[DFT (r2SCAN)] indium zinc oxide (amorphous, 5 In per 1 Zn), In atom (bonded to 5 O; 3.49 Å from the defect) at two interstitial H from a split H2 (charge 0; as one H on metal and a hydroxyl; the metals nearest to either H are In at 1.8 Å, Zn at 2.3 Å, In at 2.6 Å, In at 2.8 Å and In at 3.2 Å) (remark: not checked against measurements; a learned potential made the glass; with the core hole its sign may differ): initial-state In 1s binding-energy shift (relative to its element's mean in the defect-free film) = -0.21 eV, initial-state In 1s binding-energy shift (relative to the same atom without the defect) = 0.11 eV
[DFT (r2SCAN)] indium zinc oxide (amorphous, 2 In per 1 Zn), In atom (bonded to 6 O; 3.63 Å from the defect) at an O vacancy holding one H (charge +1; as H on metal; the missing O was bonded to 2 In and 1 Zn; nearest metals Zn at 1.8 Å, In at 2.1 Å, In at 2.6 Å, In at 3.7 Å and Zn at 3.8 Å) (remark: not checked against measurements; a learned potential made the glass; includes a lasting rearrangement of the glass; without the cell's charged background, about 0.2 eV higher per unit of positive charge; with the core hole its sign may differ): initial-state In 1s binding-energy shift (relative to its element's mean in the defect-free film) = 0.60 eV, initial-state In 1s binding-energy shift (relative to the same atom without the defect) = 0.31 eV
[DFT (r2SCAN)] amorphous In-Ga-Zn oxide (In:Ga:Zn = 4:1:1), In atom (bonded to 5 O; 2.96 Å from the defect) at an O vacancy holding one H (charge +1; as H on metal; the missing O was bonded to 3 In; nearest metals In at 2.1 Å, In at 2.2 Å, In at 2.2 Å, In at 3.0 Å and In at 3.5 Å) (remark: not checked against measurements; a learned potential made the glass; without the cell's charged background, about 0.2 eV higher per unit of positive charge; with the core hole its sign may differ): initial-state In 1s binding-energy shift (relative to its element's mean in the defect-free film) = 0.49 eV, initial-state In 1s binding-energy shift (relative to the same atom without the defect) = 0.04 eV
[DFT (r2SCAN)] indium gallium oxide (amorphous, 2 In per 1 Ga), In atom (bonded to 5 O; to 6 O without the defect; 2.78 Å from the defect) at interstitial H (charge +1; as a hydroxyl; nearest metals In at 2.5 Å, In at 2.6 Å, In at 2.8 Å, Ga at 2.9 Å and In at 3.0 Å) (remark: not checked against measurements; a learned potential made the glass; includes a lasting rearrangement of the glass; without the cell's charged background, about 0.2 eV higher per unit of positive charge; with the core hole its sign may differ): initial-state In 1s binding-energy shift (relative to its element's mean in the defect-free film) = 0.09 eV, initial-state In 1s binding-energy shift (relative to the same atom without the defect) = 0.09 eV